Calculated properties

[Cu(C5H10NO2S)(H2O)3]⁺(aq), octahedral, doublet, ligand bound by 1 amine N, 1 carboxyl O and 1 thioether S; ligand, in any protonation state: L-methioninate | ωB97M-V/SMD//B3LYP-D4 with no outer waters | Wiberg bond order between copper and the ligand's amine nitrogen 0.27 | WBI(Cu–O_carboxyl) 0.22 | Wiberg bond order from Cu to the ligand's thioether S 0.11 | smallest Cu–O(water) Wiberg bond index (WBI) 0.06 | maximum copper–water bond order (Wiberg) 0.16